## Sr2Fe2OS2Cl2 (I4/mmm), -2% uniaxial strain along [001]
MACE-MPA-0 (machine-learned potential) results
lowest ω_opt(Γ) (< 0 if imaginary): -76.51 cm-1

## cubic Cd6HfO8 (Fm-3m)
HSE06 results
remark: without LO-TO splitting
top zone-centre optical mode: 610 cm-1